1. clean (111)-oriented platinum surface, one impact of a neutral 6.8 eV Xe atom, incident at 45° from the normal, on a line that passes 1.17 Å from Pt at the top and 1.94 Å from Pt at the top, slab at 0 K: r²SCAN molecular dynamics (remark: not checked against measurements; one trajectory, not a mean) kinetic energy of the reflected xenon atom 3.65 eV, retained energy fraction of reflected Xe 53.6 %, angle of reflection θr of Xe relative to the normal 55 °, total scattering angle of reflected Xe with respect to the incident beam direction 82 °